DFT results

HCO on Co(0001) / rev-vdW-DF2 / shortest C–Co bond length between adsorbate and surface: 1.86 Å / shortest O–Co bond length between adsorbate and surface: 2.01 Å / C–H bond length in the adsorbate: 1.11 Å / C–O bond length in the adsorbate: 1.32 Å